[DFT-PBEsol] Co2Pt3NiCu2 in P-1: net magnetic moment = 0.60 μB per atom
[DFT (r2SCAN)] Pt2Pd2Sn, (100)-cut slab, ~9 Å slab cut parallel to {100} of the tetragonal parent structure, with Ni occupying the outermost Pd sites: net magnetic moment = 0.18 μB per atom
[HSEsol] Fe2Co2Ni (100) in I4mm, film 7.4 angstroms in thickness (remark: doubtful: the run may have ended in a false, metastable or unconverged electronic or spin state): net magnetic moment = 2.15 μB per atom
[hybrid DFT (HSE06)] ε-FeSi (001) in P213, film 4.4 angstroms in thickness: net magnetic moment = 1.11 μB per atom
[hybrid DFT (HSE06)] VRu3Si2 (110) in P4/mmm, film 4.1 angstroms in thickness: net magnetic moment = 0.18 μB per atom
[DFT-PBEsol] KFeCl4 (001) in P21/c, film 9.7 angstroms in thickness: net magnetic moment = 0.83 μB per atom
[r²SCAN+rVV10] Fe6ZrGe4 (0001) in R-3m, film 6.6 angstroms in thickness (remark: not the ground state): net magnetic moment = 1.55 μB per atom
[DFT (r2SCAN)] Tl2MnSiSe4 in I-42m, (100) surface, 11.9 Å film (remark: not the ground state): net magnetic moment = 0.62 μB per atom
[r²SCAN+rVV10] Ba2NiN2 (001) in I4/mmm, film 18.9 angstroms in thickness: net magnetic moment = 0.40 μB per atom
[hybrid DFT (HSE06)] LaMoO4 in I41/amd: net magnetic moment = 0.17 μB per atom
[DFT-PBEsol] Ta2RuCo3Ni2 in Cmmm: net magnetic moment = 0.23 μB per atom
[DFT (LDA)] FeCoNi3 (11-20) in R3m, film 8.6 angstroms in thickness: net magnetic moment = 1.25 μB per atom
[hybrid DFT (HSE06)] CrNbCN in R3m, (11-20) surface, 4.6 Å film: net magnetic moment = 0.53 μB per atom
[HISS] FePt5Zn4 in P4/mmm, (110) surface, 6.0 Å film: net magnetic moment = 0.39 μB per atom
[hybrid DFT (HSE06)] Ba2VSeS3 in P21: net magnetic moment = 0.14 μB per atom
[vdW-DF] PtNi6Zn2 in C2/m: net magnetic moment = 0.21 μB per atom